[r2SCAN meta-GGA] Ni5 V1 Zn4 (#123): color coordinate L* = 81, color coordinate a* = 0.00, b* value = 10, colour coordinate C* (CIELAB) = 10
[r2SCAN meta-GGA] B1 Ga1 Ir1 (#63): color coordinate L* = 73, color coordinate a* = 2, b* value = 1, colour coordinate C* (CIELAB) = 2
[r2SCAN meta-GGA] Pt6Cu2B (Fm-3m): color coordinate L* = 84, color coordinate a* = 2, b* value = 6, colour coordinate C* (CIELAB) = 7
[r2SCAN meta-GGA] Ag3 Ba1 Si2 (#12): color coordinate L* = 73, color coordinate a* = 3, b* value = 7, colour coordinate C* (CIELAB) = 8